According to LAK on r2SCAN geometries, an O atom (neighbours Ga at 1.81 Å (which has 3 O), Zn at 2.06 Å (4 O), In at 2.19 Å (5 O); 2.81 Å from the defect) at an O vacancy (charge +1; the missing O was bonded to 1 In, 1 Ga and 2 Zn; nearest metals Ga at 1.8 Å, Zn at 2.1 Å, Zn at 2.1 Å, In at 2.7 Å and In at 3.2 Å) in amorphous InGaZnO4 (remark: a learned potential made the glass; this form is never the stable one in HSE06) has a net s spin on the atom (in its PAW sphere) of 0.006 electrons and a net p spin on the atom (in its PAW sphere) of 0.085 electrons.